Computed values

* Nb(110) + 19.6 O/nm² (adsorbed on the bare surface), removal of one surface atom as Nb(g), simulation cell with a 0.92 nm² cross-section parallel to the surface: rev-vdW-DF2//r²SCAN+rVV10 (remark: not checked against measurements; a rebuilt layer, which a real surface needn't reach; an upper bound) removal energy (at the easiest site found, with any ligands taken from the surface) 8.56 eV
* 3C-silicon carbide, Mo-on-Si substitution (MoSi), spin state with total moment 0 μB for defect charge +2 and 1 μB for defect charge +1: DD-r²SCAN + one-dimensional multiphonon theory with HSE06 coupling (remark: other routes probably dominate; such values missed their lab check badly, and real capture can be far faster) direct multiphonon capture cross-section at 300 K (hole capture at charge +1) 1.9e-24 cm²